Computed values

[DFT-PBE] rock-salt hafnium monocarbide(001) slab, 4.7 Å film: surface energy = 1.84 J/m2 [lab value: HfC (phase not stated): mean surface energy = 2.13 J/m² (1723 K, multiphase equilibrium)]